Computed values

crystal  symmetry  case  method  Seebeck coefficient at 900 K (doping 1e+18 per cm³) [μV/K]  Seebeck coefficient at 900 K (doping 1e+19 per cm³) [μV/K]  Seebeck coefficient at 900 K (doping 1e+20 per cm³) [μV/K]  Seebeck coefficient at 900 K (doping 1e+21 per cm³) [μV/K]
magnesium mercury sulfide Mg3HgS4  P-43m, no. 215  p-type transport  r2SCAN + spin-orbit coupling  831  632  434  239